Q: What does r2SCAN+rVV10 give for the reaction Si-C + H2S → Si-SH + H-C of one molecule with one Si-C bond in H-free amorphous silicon oxycarbide with 9 at.% C (Si42C10O64 model) (at one 1.88 Å bond picked as typical, with the attacked Si bonded to 2 O and 2 C, and the leaving C to 4 Si at angles of 87°, 109° and 139° to the bond, in the product) (remark: the glass is a bond-switching model)?
A: The Bader charge of the attacked Si is 2.89 e, the Bader charge of the leaving C is -2.23 e, the Bader charge of the molecule's S is -0.57 e and the Bader charge of the transferred H is 0.08 e.

Task: estimate the r2SCAN+rVV10 result for the reaction Si-Si + HBr → Si-Br + H-Si of one molecule with one Si-Si bond in hydrogenated amorphous Si network (H12Si108) in which 10% of the atoms are H (at one 2.29 Å bond picked as typical, with the attacked Si bonded to 1 H and 3 Si, and the leaving Si to 4 Si at angles of 103°, 113° and 123° to the bond, with the molecule beside it, before it reacts) (remark: a learned potential made the glass).
Answer: Bader charge of the attacked Si 0.35 e, Bader charge of the leaving Si -0.18 e, Bader charge of the molecule's Br -0.21 e and Bader charge of the transferred H 0.12 e

Task: estimate the r2SCAN+rVV10 result for the reaction Si-O + H2S → Si-SH + H-O of one molecule with one Si-O bond in methylated silica glass (SiCOH) with three Si atoms per methyl group (simulation cell Si30C10O55H30) (at one 1.62 Å bond picked as typical, with the attacked Si bonded to 4 O, and the leaving O to 2 Si at an angle of 136° to the bond, in the product) (remark: the glass is a bond-switching model).
Answer: Bader charge of the attacked Si 3.12 e, Bader charge of the leaving O -1.47 e, Bader charge of the molecule's S -0.59 e and Bader charge of the transferred H 0.66 e

Task: estimate the r2SCAN+rVV10 result for the reaction Si-CH3 + CH3OH → Si-OCH3 + CH4 of one molecule with one Si-CH3 bond in organosilicate glass (SiCOH) with one methyl group to each Si (modelled as Si22C22O33H66) (at one 1.84 Å bond picked for a low transition state, with the attacked Si bonded to 3 O and 1 C, and the leaving C to 3 H and 1 Si at angles of 111°, 111° and 112° to the bond, in the product) (remark: the glass is a bond-switching model).
Answer: Bader charge of the attacked Si 3.24 e and Bader charge of the molecule's O -1.39 e